First-principles data

Calculations on an extra Tl atom in fluorosilicate glass (SiOF) with 7% F (charge +3, mean over cells' lowest sites) with r²SCAN (remark: the glass is a bond-switching model) yield a Bader charge of Tl of 1.79 e and a net spin moment of 0.0 μB.